{"compound": "Si(111), with one H on each top Si atom", "system": "etch step (*Si)SiBr3 + HBr(g) → *SiH + SiBr4(g) (HBr breaking the last Si-Si back bond; once the site has reacted with 2 HBr), 1.15 nm² cell", "method": "r2SCAN+rVV10", "remark": "not checked against measurements; may include the relief of strain in an etched pit", "reaction energy (from the separated reactants to the separated products) [eV]": -1.29, "reaction energy (from the separated reactants to the adsorbed products, before desorption) [eV]": -1.70, "desorption energy of the gaseous product [eV]": 0.40}
{"compound": "clean rutile TiO2(110)", "system": "band of the skeletal bend at Ti bonded to six O (mixed with the symmetric Hf-O stretch of O bonded to Hf and two Ti; one mode per cell) at the reacting site after the step HfCl4 → HfCl3* + Cl*, 1.1 nm² cell", "method": "rev-vdW-DF2", "remark": "not checked against measurements; the product may have lower forms", "infrared intensity (per cell, field normal to the surface) [km/mol]": 95}
{"compound": "[Fe(C7H6N2)(H2O)5]³⁺ dissolved in water", "system": "octahedral, sextet, ligand bound by 1 ring N, protonated at ring N; ligand, in any protonation state: benzimidazole", "method": "ωB97M-V/SMD//B3LYP-D4 with 12 explicit outer waters", "total intrinsic atomic orbital charge on the outer waters [e]": 0.93}
{"compound": "hydroxylated hexagonal La2O3(0001), with 10.0 OH per nm²", "system": "surface O atom (bonded to H and 2 La, and to Al of the adsorbate; donating an H bond to O; 0.1 Å above the adsorbate-free surface's top heavy atom) beside the adsorbed product of the step O-AlMe(OiPr)* + H2O → O-Al(OH)(OiPr)* + CH4 (earlier: AlMe2(OiPr) monomer binds at O-H and loses Me as CH4), coverage 0.83 per nm²", "method": "PBEsol ΔSCF on r2SCAN+rVV10 geometries", "remark": "its lab check passed, but had no case like this; one of several forms of this termination; the surface is metastable, as it has a lower form; the substrate's O line converged slowly; the product may have lower forms; a little less sure, as it converged slowly", "core-level O 1s binding-energy shift (relative to the substrate's own line) [eV]": 2.94}
{"compound": "amorphous indium gallium oxide with an atomic In:Ga ratio of 2:1", "system": "O atom (bonded to 3 In and 1 Ga at 1.92 to 2.46 Å), defect-free, quenched sample 4", "method": "r2SCAN", "remark": "such values missed their lab check; a learned potential made the glass", "quadrupole coupling C_Q of ¹⁷O [MHz]": -2.05, "field-gradient asymmetry η": 0.54}
{"compound": "rhombohedral LAO", "space_group": "R-3c, rhombohedral", "system": "vacancy–N defect pair (V_{O}–N_{O}), charge -1", "method": "r2SCAN", "Bader charge of O (one atom 3.0 Å from the defect's centre) [e]": -1.58, "Bader charge of Al (one atom 3.1 Å from the defect's centre) [e]": 1.94, "Bader charge of O (one atom 3.1 Å from the defect's centre) [e]": -1.57, "Bader charge of La (one atom 3.4 Å from the defect's centre) [e]": 2.10, "Bader charge of La (one atom 3.5 Å from the defect's centre, the lower in value of 2 sorts there) [e]": 2.04, "Bader charge of La (one atom 3.5 Å from the defect's centre, the higher in value of 2 sorts there) [e]": 2.10}
{"compound": "deposition of solid Mo from MoCl5 vapor and 5/4 equiv of gaseous SiH4 with 5/4 SiCl4 and 5/2 H2 as gaseous byproducts", "method": "r2SCAN+rVV10//rev-vdW-DF2", "remark": "this method missed its lab check, putting depositions too far uphill", "electronic reaction energy [eV]": -3.38, "reaction free energy with each gas at 1 bar (200 °C) [eV]": -4.05, "reaction free energy with each gas at 1 bar (300 °C) [eV]": -4.17, "reaction free energy with each gas at 1 bar (400 °C) [eV]": -4.30}
{"compound": "ferroelectric orthorhombic hafnia", "system": "Zr–C defect pair (Zr_{Hf}–C_{O}), charge +1, spin 1/2, on the O site with 4 Hf at a mean 2.18 Å, about C1 symmetry, nucleus: Hf with 6 O at 2.02 to 2.35 Å and 1 C at 2.52 Å, 2.52 Å from the atom with the most spin", "method": "r2SCAN on HSE06 geometries", "remark": "the electron may be partly the host's own; the isotropic part lacks core polarization", "isotropic ¹⁷⁷Hf hyperfine coupling a [MHz]": 26.2, "axial ¹⁷⁷Hf hyperfine coupling b (A∥ = a + 2b) [MHz]": 6.56}
{"compound": "ordered Ga0.25Al0.75P", "space_group": "P-43m, cubic", "system": "substitutional W on the Al site, an ordered alloy", "method": "r2SCAN with HSE06 band edges", "lowest stable charge [e]": -1}
{"compound": "aqueous reaction CH3C(O)OOH + H16Ge10O2 (SMILES [OH][Ge]1([OH])[GeH]2[GeH2][GeH]3[GeH2][GeH]([GeH2]2)[GeH2][GeH]1[GeH2]3) → CH3COOH + H16Ge10O3 (SMILES [OH][Ge]1([OH])[O][GeH]2[GeH2][GeH]3[GeH2][GeH]([GeH2]2)[GeH2][GeH]1[GeH2]3)", "system": "undissociated molecules at 1 mol/L in pure water, no explicit solvent", "method": "PBE0-D3(BJ)/SMD//B3LYP-D4", "remark": "checked against only a few measurements", "Gibbs energy of reaction at 25 °C [kJ/mol]": -346.5}
{"compound": "GaN (gallium(III) nitride)", "system": "Li–Fe defect pair (Li_{Ga}–Fe_{Ga}), charge -2, spin 5/2, about Cs symmetry, nucleus: Ga with 4 N at 1.88 to 1.98 Å, 3.15 Å from the atom with the most spin, mean of 2 alike", "method": "r2SCAN on HSE06 geometries", "remark": "the isotropic part lacks core polarization; in a test radical the isotropic part was over 25% off the all-electron value", "isotropic ⁶⁹Ga hyperfine coupling a [MHz]": 6.95, "axial ⁶⁹Ga hyperfine coupling b (A∥ = a + 2b) [MHz]": 0.88}
{"compound": "(0001) surface of α-quartz SiO2 bearing 9.7 geminal silanols per nm², with 4.2 HCl per nm² added", "system": "recoil ejection of HCl from the surface, kick along the outward normal to the group HCl as a whole, which has no covalent bonds to the surface and whose H lies 0.93 Å below the highest atom, 1.44 nm² cell at 0 K, one trajectory after a recoil of 0.381 eV", "method": "r2SCAN molecular dynamics", "remark": "may be off, as the trajectory didn't conserve energy well", "gain in potential energy (at 35.8 fs) [eV]": 0.02, "gain in potential energy (at 74.8 fs) [eV]": 0.06, "gain in potential energy (at 113.8 fs) [eV]": 0.08, "gain in potential energy (at 157.3 fs) [eV]": 0.11, "gain in potential energy (at 203.8 fs) [eV]": 0.12, "gain in potential energy (at 254.8 fs) [eV]": 0.14}
{"compound": "gaseous SiMe3Et", "system": "name: ethyltrimethylsilane", "method": "G0W0@ωB97X-D3(BJ)//ωB97X-D3(BJ)", "remark": "not checked against measurements", "binding energy of occupied level 11 (counted from the highest, with levels of like energy grouped) [eV]": 20.2, "binding energy of occupied level 12 (counted from the highest, with levels of like energy grouped) [eV]": 22.0, "binding energy of occupied level 13 (counted from the highest, with levels of like energy grouped) [eV]": 22.8, "binding energy of occupied level 14 (counted from the highest, with levels of like energy grouped) [eV]": 24.0}
{"compound": "sixfold-coordinated site on ScF3(100)", "system": "ligand transfer F* + TiCl4 → Cl* + TiFCl3, which hands Cl to a top Sc atom (originally bonded to 6 F), 1.62 nm² cell", "method": "r2SCAN+rVV10", "length of the new Cl-Sc bond in the product [Å]": 2.51}
{"compound": "acetic acid on the clean TaC(100) surface", "system": "coverage 0.78 per nm², intact", "method": "r2SCAN+rVV10", "net Bader charge on the adsorbate [e]": -0.72, "work function change on adsorption [eV]": -0.07}
{"compound": "amorphous In-Zn oxide (In:Zn = 5:1)", "system": "O atom (bonded to 2 In and 2 Zn; 3.31 Å from the defect) at an O vacancy (charge +2; the missing O was bonded to 2 In and 1 Zn; nearest metals Zn at 2.3 Å, In at 2.3 Å, In at 2.5 Å, Zn at 3.0 Å and Zn at 3.1 Å)", "method": "LAK on r2SCAN geometries", "remark": "such values missed their lab check; a learned potential made the glass", "quadrupole coupling C_Q of ¹⁷O [MHz]": 2.33}